Simulation summary

Task: estimate the r²SCAN result for Mn2PtRh (space group I4/mmm).
Answer: calculated density 11.92 g/cc, energy relative to competing phases 2 meV/atom, atomisation energy per atom 4.99 eV/atom and DOS at E_F 1.01 per eV per atom